formula, symmetry, system, method, remark, ΔE_sub [eV]
Rb2TaF2Br4, "C2/m, #12", "Se dopant on a Br site (Se_Br) (site 2 of 2), substituted fraction x = 1/16", r²SCAN+SOC, doubtful: it includes the strain energy of another functional's geometry, 0.3
KNaCuAs, "P2_1/m, #11", "Cd dopant on a Cu site (Cd_Cu), substituted fraction x = 1/8", AM05, doubtful: it includes the strain energy of another functional's geometry, 0.6